Simulation summary

adsorbate-free Cu (111) facet, Br atom (bonded to Zr, and to Cu of the surface; one of 2 alike) of intact adsorbed ZrBr4, coverage 1.14 × 10¹⁴ cm⁻² | PBEsol ΔSCF on r2SCAN+rVV10 geometries (remark: its lab check passed, but had no case like this) | bromine 3d5/2 electron binding energy below the Fermi level after calibration against a single experimental peak 68.96 eV